Calculated properties

According to r2SCAN+rVV10, a free-standing (010) film of 2 cation layers cut from polar orthorhombic (Pca21) HfO2 (polar axis c, with 2 × (O replaced by 2 F) on each face per 26 Å² cell) (remark: not checked against measurements; it may have no barrier to the lower form; only metastable) has a polar displacement in the middle of the film as a fraction of the bulk value, along the bulk displacement direction of 100 %, an in-plane polar displacement of cations relative to anions at the film centre (magnitude) of 0.287 Å and a magnitude of the relative cation–anion displacement along the surface normal in the middle of the slab of 0.000 Å.